First-principles data

r²SCAN+rVV10 gives orthorhombic SnZn3O5 (Pmma, No. 51) a volume of 11.9 Å³/atom. r²SCAN+U+rVV10 gives triclinic MoCoOF5 (P1, No. 1) a bulk modulus of 31 GPa. r²SCAN+U+rVV10 predicts that hexagonal FeInO3 (P63/mmc) has a net moment of 0.00 μB/atom. r²SCAN+U gives orthorhombic TiSr2F6 (Cmcm, No. 63) an energy of formation of -3.92 eV/atom. r²SCAN gives tetragonal AgNa2SiO4 (P4/nmm, No. 129) a volume of 14.3 Å³/atom. r²SCAN predicts that a (100) slab of tetragonal ordered Mg0.5Zn0.5Te (I-42d, No. 122) has a surface energy of 0.45 J/m2. r²SCAN+rVV10 gives Co2PdBi (I4/mmm) a net moment of 0.93 μB/atom. r²SCAN predicts that rhombohedral BC2N (R3m, No. 160) has a volume of 5.8 Å³/atom.